Computed values

DFT (PBEsol) run on (110)-oriented Al2CoNi surface (P4/mmm), slab thickness = 8.0 Å finished: work function φ = 4.87 eV
revPBE run on (11-20)-oriented ordered Ta0.5Nb0.5C surface (P-6m2), slab thickness = 5.6 Å finished: work function φ = 3.65 eV